DFT results

| compound | space group | theory | remark | ΔH_mix relative to Ba2ZrSnO6 (Fm-3m) and Sr2ZrSnO6 (Fm-3m) [meV/atom] |
|---|---|---|---|---|
| BaSrZrSnO6 | F-43m | HSE06 | doubtful: it includes the strain energy of another functional's geometry | 3.894 |